Calculated properties

Compound, Functional, Remark, Valence-band edge of the film above that of the substrate [eV], Conduction-band edge of the film above that of the substrate [eV]
F-43m InSb(110) on Pnma GdScO3(001), r²SCAN+rVV10 with HSE06 band edges, 4f levels left out, 2.89, -3.30
AgGaSe₂(101) [I4̄2d]/AgInS₂(101) [I4̄2d] heterointerface, hybrid DFT (HSE06), not checked against measurements, 0.34, 0.28
"F-43m CdTe(110) on P-4m2 HgCdTe2(100) [zincblende (110)], fit 2", r²SCAN+rVV10, not checked against measurements, -0.22, 0.66
R-3m KYS2(10-14) on I-42d ZnSnSb2(110), r²SCAN+rVV10 with HSE06 band edges, -, -1.88, 1.01